{"compound": "KInO₂", "space_group": "P6₃/mmc, no. 194", "method": "GGA-PBEsol", "V/N [Å^3/atom]": 14.3}
{"compound": "Ba₄GeP", "space_group": "P4/mmm, no. 123", "method": "LDA", "density of states N(E) averaged over approximately E_F ± 0.2 eV [states/eV per atom]": 0.800}
{"compound": "CdHg₄STe₄", "space_group": "Imm2, no. 44", "system": "at the lattice parameters of MgHg₄STe₄", "method": "GGA-PBEsol", "remark": "without LO-TO splitting", "highest-frequency Γ mode without LO–TO splitting [1/cm]": 237}
{"compound": "Zn2Co2N", "space_group": "P4/mmm", "method": "vdW-DF2", "density of states N(E) averaged over approximately E_F ± 0.4 eV [states/eV per atom]": 0.849, "spin polarization P close to the Fermi level [%]": -13.85, "maximum local spin moment [μB]": 0.629}
{"compound": "Ta₂Ru₃In", "space_group": "P4/mmm, no. 123", "method": "r2SCAN+rVV10", "ΔH_f [eV atom⁻¹]": -0.40}
{"compound": "Ru₄Zn₂SnGe", "space_group": "P4/mmm, no. 123", "method": "optB88-vdW", "ΔH_f [eV atom⁻¹]": -0.03}
{"compound": "Zr₄InC₂Se", "space_group": "P-6m2, no. 187", "method": "WC", "density of states N(E) averaged over approximately E_F ± 0.2 eV [states/eV per atom]": 0.219}
{"compound": "CsZnTlF₄", "space_group": "I4mm, no. 107", "method": "r²SCAN", "directionally averaged hole effective mass (harmonic mean) [m0]": 1.666}
{"compound": "SrSn₄Se₃S₂", "space_group": "Immm, no. 71", "method": "PET-OMAD-S (machine-learned potential)", "max. Γ phonon freq. (computed cell) [1/cm]": 214.4}
{"compound": "SrRuGa", "space_group": "P4/nmm, no. 129", "method": "LDA", "density of states N(E) averaged over approximately E_F ± 0.2 eV [states/eV per atom]": 0.742}
{"compound": "Cd3Mg2SSe4", "space_group": "R3m", "method": "vdW-DF3-opt1", "ΔH_f [eV atom⁻¹]": -0.87}
{"compound": "Ca₂HgNSb", "space_group": "P4/mmm, no. 123", "method": "HSE12", "elastic stiffness constant C33 [GPa]": 108.8, "elastic stiffness constant C44 [GPa]": 46.35, "isotropic Poisson ratio (VRH)": 0.257, "polycrystalline P-wave velocity [km/s]": 4.312, "transverse acoustic velocity v_T in polycrystalline form [km/s]": 2.467, "Debye characteristic temperature from elastic data [K]": 292.6}
{"compound": "Mo₃Co₃Al₂", "space_group": "R32, no. 155", "method": "PET-OMat-S (machine-learned potential)", "compression modulus [GPa]": 192}
{"compound": "Cu3AsS4", "space_group": "Pmn21", "system": "-0.5% biaxial strain in the (100) plane", "method": "MACE-MPA-0 (machine-learned potential)", "elastic strain energy [meV atom⁻¹]": 0.326, "mean in-plane normal stress in the tension-positive convention [GPa]": -0.560}
{"compound": "NaCaAt3", "space_group": "P63/mmc", "system": "at 1 GPa", "method": "GGA-PBEsol", "lowest zone-center optical phonon frequency (negative if imaginary) [1/cm]": -73.42, "mean high-frequency relative permittivity": 4.536, "direction-averaged n(0)": 2.130}
{"compound": "ordered Ga₂Se₀.₅S₂.₅", "space_group": "Cm, no. 8", "method": "HSE06+D3(BJ)", "ΔH_f [eV atom⁻¹]": -0.81}
{"compound": "MgMnNi₄Au₂N₂", "space_group": "I4/mmm, no. 139", "method": "r²SCAN", "remark": "not the ground state", "ΔH_f [eV atom⁻¹]": -0.28}
{"compound": "CuPd₂Sn", "space_group": "P4/mmm, no. 123", "method": "GGA-PBEsol", "remark": "doubtful: the cell and its end members may not have kept one structure", "energy of mixing ΔE_mix (reference states: Pd₃Sn and Cu₃Sn, both in space group Pm-3m) [meV atom⁻¹]": -43.46}
{"compound": "Mg₄SnTe₅", "space_group": "Immm, no. 71", "method": "optB88-vdW", "V/N [Å^3/atom]": 28.6}
{"compound": "CsKGeCl₆", "space_group": "F-43m, no. 216", "method": "r²SCAN", "lowest zone-center optical phonon frequency (negative if imaginary) [1/cm]": 44.80}
{"compound": "LaSF (lanthanum sulfofluoride)", "space_group": "P6₃/mmc, no. 194", "method": "GGA-PBEsol", "ΔH_f [eV atom⁻¹]": -3.13}
{"compound": "MgZnSi2Sb4", "space_group": "I-4", "method": "PET-MAD-S 1.6 (machine-learned potential)", "compression modulus [GPa]": 50}
{"compound": "Ba₂ZnTe₂F₂", "space_group": "P-4m2, no. 115", "method": "PBEsol+D3", "ΔH_f [eV atom⁻¹]": -2.37}
{"compound": "ordered MgSe₀.₂Te₀.₈", "space_group": "I-4m2, no. 119", "system": "(001) biaxial strain, ε = -1%", "method": "r²SCAN", "lattice parameter along the a axis [Å]": 4.465, "lattice constant c [Å]": 32.05, "mass density [g cm⁻³]": 3.695, "avg. NN distance r_NN [Å]": 2.733, "minimum first-shell coordination distance d_min of Te [Å]": 2.778, "longest Te bond length in the first coordination shell [Å]": 2.785}
{"compound": "CTi₂", "space_group": "P-3m1, no. 164", "method": "LDA", "remark": "doubtful: it includes the strain energy of another functional's geometry", "ΔH_f [eV atom⁻¹]": -0.66}
{"compound": "BiTlSe3", "space_group": "R3m", "method": "r2SCAN+D3(BJ)", "lowest zone-center optical phonon frequency (negative if imaginary) [1/cm]": 28.14}
{"compound": "Cs₂InScS₄", "space_group": "P-3m1, no. 164", "method": "r2SCAN-L", "V/N [Å^3/atom]": 26.3}
{"compound": "SnGeSi₄", "space_group": "Imm2, no. 44", "method": "GGA-PBEsol", "ΔH_f [eV atom⁻¹]": 0.09}
{"compound": "MgZrCuAg", "space_group": "F-43m, no. 216", "method": "TPSS", "remark": "doubtful: it includes the strain energy of another functional's geometry", "ΔH_f [eV atom⁻¹]": -0.11}
{"compound": "RbAuH₂I₄", "space_group": "I222, no. 23", "system": "at the lattice parameters of RbAgH₂I₄", "method": "r²SCAN", "remark": "without LO-TO splitting", "highest-frequency Γ mode without LO–TO splitting [1/cm]": 647}
{"compound": "Cd₄TaNbN₆", "space_group": "C2, no. 5", "method": "PET-OMat-S (machine-learned potential)", "ΔH_f [eV atom⁻¹]": -0.20}
{"compound": "ZrTiAu", "space_group": "I4mm, no. 107", "method": "PET-OMat-S (machine-learned potential)", "compression modulus [GPa]": 122}